Simulation summary

At the PET-OMat-S (machine-learned potential) level, Ti₃RePd₂ (space group P4/mmm) shows an elastic tensor component C44 of 59.03 GPa, a Poisson's ratio (Voigt–Reuss–Hill average) of 0.371, a speed of sound (longitudinal, polycrystalline) of 4.859 km s⁻¹, a polycrystalline transverse sound velocity of 2.197 km s⁻¹ and a ΘD (elastic) of 294.2 K.
At the DFT (LDA) level, LaNiGe (space group P6̄m2) shows a density of states N(E) averaged over approximately EF ± 0.2 eV of 0.915 states/eV per atom and a Fermi velocity averaged over the Fermi surface of 3.032 10⁵ m/s.
At the DFT-PBEsol level, La₃Y₂Ta₂O₁₂ (space group Cm) shows a G_VRH of 61.55 GPa, a Hill-averaged Young's modulus of 162.3 GPa, a highest Gamma-point phonon wavenumber of the calculated cell of 729.7 1/cm, a ΔE_mix vs. C2/m La₅Ta₂O₁₂ and C2/m Y₅Ta₂O₁₂ of 24.32 meV atom⁻¹, a Poisson's ratio (Voigt–Reuss–Hill average) of 0.318 and a speed of sound (longitudinal, polycrystalline) of 5.751 km s⁻¹.
At the DFT-HSE06 level, Sr₂HfS₄ (space group I4/mmm) (on the lattice of Ba2HfS4) shows a photon energy at which the absorption coefficient reaches 10 μm⁻¹ of 3.039 eV, a reflectivity R(λ = 589 nm) of 20.18 %, a RI at 589 nm of 2.631, an extinction coefficient κ (λ = 589 nm) of 0.020, a RI at 193 nm of 2.264 and an extinction coefficient κ (λ = 193 nm) of 1.214.